When PdCoO2(01-12)/MgGeP2(101) is calculated with r2SCAN+rVV10, the shortest interatomic distance across the interface is 2.00 Å and the interfacial dipole shift is 0.54 eV.
We ran r2SCAN+rVV10 on MoSi2(001)/La2SiO5(010) and found that its shortest interatomic distance across the interface is 1.66 Å and its interfacial dipole shift is 1.86 eV.
When I4/mcm Mo5Si3(101) on Cm ScAl3N4(010) [wurtzite (11-20)] is calculated with r2SCAN+rVV10, the shortest interatomic distance across the interface is 1.77 Å and the interfacial dipole shift is 1.38 eV.
When P6/mmm VB2(10-11) on P63/mmc Li3As(10-10) is calculated with r2SCAN+rVV10, the shortest interatomic distance across the interface is 2.18 Å and the interfacial dipole shift is 2.62 eV.